Q: What does HSE06 on r2SCAN geometries give for an O atom (neighbours Ga at 1.81 Å (which has 3 O), Zn at 1.89 Å (4 O), In at 2.16 Å (6 O); 2.97 Å from the defect) at an O vacancy (charge +1; the missing O was bonded to 1 In, 1 Ga and 2 Zn; nearest metals Ga at 1.8 Å, Zn at 2.1 Å, Zn at 2.5 Å, In at 2.6 Å and Ga at 3.5 Å) in amorphous InGaZnO4 (cooled at 3 K/ps) (remark: not checked against measurements; a learned potential made the glass; it may ionize in a larger cell; this form is never the stable one in HSE06)?
A: The isotropic ¹⁷O hyperfine coupling is -44.8 MHz, the principal ¹⁷O hyperfine value (smallest in size) is -35.6 MHz, the principal ¹⁷O hyperfine value (middle in size) is -36.2 MHz and the principal ¹⁷O hyperfine value (largest in size) is -62.6 MHz.

Q: What does LAK on r2SCAN geometries give for an O atom (neighbours Ga at 1.85 Å (which has 3 O), Ga at 1.87 Å (4 O), In at 2.13 Å (5 O); 3.13 Å from the defect) at an O vacancy holding one H (charge 0; as H on metal; the missing O was bonded to 2 Ga and 1 Zn; nearest metals Ga at 1.7 Å, Ga at 1.8 Å, Zn at 2.0 Å, Ga at 3.5 Å and Zn at 3.6 Å) in amorphous In-Ga-Zn oxide (In:Ga:Zn = 1:3:2) (remark: not checked against measurements; a learned potential made the glass; this form is never the stable one in HSE06)?
A: The isotropic ¹⁷O hyperfine coupling is -57.3 MHz, the principal ¹⁷O hyperfine value (smallest in size) is -46.1 MHz, the principal ¹⁷O hyperfine value (middle in size) is -46.4 MHz and the principal ¹⁷O hyperfine value (largest in size) is -79.3 MHz.

Task: estimate the r²SCAN result for an O atom (neighbours Ga at 1.84 Å (which has 4 O), Ga at 1.87 Å (4 O), In at 2.16 Å (5 O); 2.34 Å from the defect) at interstitial H (charge 0; as H on metal; nearest metals Ga at 1.9 Å, Ga at 2.5 Å, In at 2.7 Å, Ga at 2.7 Å and In at 2.7 Å) in amorphous In-Ga oxide (In:Ga = 1:1) (remark: a learned potential made the glass; this form is never the stable one in HSE06).
Answer: isotropic ¹⁷O hyperfine coupling -30.8 MHz, principal ¹⁷O hyperfine value (smallest in size) -19.5 MHz, principal ¹⁷O hyperfine value (middle in size) -19.5 MHz and principal ¹⁷O hyperfine value (largest in size) -53.3 MHz

Q: What does HSE06 on r2SCAN geometries give for an O atom (neighbours Ga at 1.85 Å (which has 4 O), Zn at 2.05 Å (4 O), Zn at 2.07 Å (5 O), In at 2.23 Å (6 O); 2.41 Å from the defect) at interstitial H (charge 0; as H on metal; nearest metals Zn at 1.7 Å, Ga at 2.0 Å, Zn at 2.3 Å, Ga at 2.5 Å and Ga at 3.4 Å) in amorphous In-Ga-Zn oxide (In:Ga:Zn = 1:1:2) (remark: a learned potential made the glass; the structure isn't a minimum in HSE06; this form is never the stable one in HSE06)?
A: The isotropic ¹⁷O hyperfine coupling is -30.9 MHz, the principal ¹⁷O hyperfine value (smallest in size) is -15.3 MHz, the principal ¹⁷O hyperfine value (middle in size) is -15.5 MHz and the principal ¹⁷O hyperfine value (largest in size) is -62.0 MHz.